{"formula": "Pb₄TeS₃", "sg": "Pm3̄m", "xc": "B3LYP", "remark": "doubtful: it includes the strain energy of another functional's geometry", "energy of mixing from PbTe and PbS in the Fm-3m structure [meV/atom]": 123.2}